Simulation summary

SrPdSb in P63/mmc by SevenNet-0 (machine-learned potential) -> GH 18.51 GPa, VRH-averaged elastic modulus E 49.89 GPa, elastic modulus C11 105.3 GPa, elastic modulus C12 67.83 GPa, elastic modulus C13 31.22 GPa, elastic modulus C33 59.60 GPa
Cu2GeTe3 in Imm2, at 2 GPa by PET-OMat-S (machine-learned potential) -> GH 18.98 GPa, VRH-averaged elastic modulus E 51.37 GPa, Poisson's ratio from the Hill-averaged bulk and shear moduli 0.353, polycrystalline longitudinal elastic wave velocity vl 3.709 km/s, transverse sound velocity vt of the polycrystalline aggregate 1.768 km/s, Debye temperature ΘD from the average sound velocity 198.4 K
Fe2Co5 in Immm by EAM (force field) -> GH 48.29 GPa, VRH-averaged elastic modulus E 131.7 GPa, Poisson's ratio from the Hill-averaged bulk and shear moduli 0.363, polycrystalline longitudinal elastic wave velocity vl 5.125 km/s, transverse sound velocity vt of the polycrystalline aggregate 2.373 km/s, Debye temperature ΘD from the average sound velocity 355.3 K
orthorhombic Ba3WN3 in No. 63 by MACE-MPA-0 (machine-learned potential) -> GH 21.46 GPa, VRH-averaged elastic modulus E 55.50 GPa, Poisson's ratio from the Hill-averaged bulk and shear moduli 0.293, polycrystalline longitudinal elastic wave velocity vl 3.348 km/s, transverse sound velocity vt of the polycrystalline aggregate 1.811 km/s, Debye temperature ΘD from the average sound velocity 211.2 K
rhombohedral Sc2Ti2Ir3 in No. 166 by PET-MAD-S 1.6 (machine-learned potential) -> GH 64.57 GPa, VRH-averaged elastic modulus E 167.6 GPa, elastic modulus C11 236.6 GPa, elastic modulus C12 101.5 GPa, elastic modulus C13 98.57 GPa, elastic modulus C33 184.1 GPa
cubic Cr7Si in No. 200 by MACE-MPA-0 (machine-learned potential) -> GH 122.5 GPa, VRH-averaged elastic modulus E 314.7 GPa, elastic modulus C11 421.4 GPa, elastic modulus C12 153.2 GPa, elastic modulus C44 115.4 GPa, Poisson's ratio from the Hill-averaged bulk and shear moduli 0.284
rhombohedral ZnHfO3 in No. 148 by PBEsol -> GH 41.05 GPa, VRH-averaged elastic modulus E 114.0 GPa, elastic modulus C11 304.6 GPa, elastic modulus C12 170.9 GPa, elastic modulus C13 102.6 GPa
tetragonal CeCu2P2 in No. 139 by PET-OMat-S (machine-learned potential) -> GH 42.58 GPa, VRH-averaged elastic modulus E 111.9 GPa, elastic modulus C11 180.2 GPa, elastic modulus C12 62.98 GPa, elastic modulus C13 77.11 GPa, elastic modulus C33 118.7 GPa
hexagonal LaSH in No. 187 by PET-OMAD-S (machine-learned potential) -> GH 27.72 GPa, VRH-averaged elastic modulus E 72.65 GPa, elastic modulus C11 114.5 GPa, elastic modulus C12 58.88 GPa, elastic modulus C13 29.00 GPa, elastic modulus C33 115.1 GPa
BaAg2SiS3Se in P21 by MACE-MPA-0 (machine-learned potential) -> GH 14.19 GPa, VRH-averaged elastic modulus E 36.96 GPa, maximum phonon frequency at Γ (simulation cell) 481.2 1/cm, relative energy vs. Cm ordering -2.775 meV/atom, Poisson's ratio from the Hill-averaged bulk and shear moduli 0.302, polycrystalline longitudinal elastic wave velocity vl 3.259 km/s
LuZrInAl in P4mm by PET-OMAD-S (machine-learned potential) -> GH 44.60 GPa, VRH-averaged elastic modulus E 113.4 GPa, elastic modulus C11 127.7 GPa, elastic modulus C12 45.76 GPa, elastic modulus C13 66.79 GPa, elastic modulus C33 132.1 GPa
rhombohedral InGeSb in No. 160 by PET-OMat-S (machine-learned potential) -> GH 11.31 GPa, VRH-averaged elastic modulus E 29.52 GPa, elastic modulus C11 46.53 GPa, elastic modulus C12 19.87 GPa, elastic modulus C13 16.16 GPa, elastic modulus C33 33.48 GPa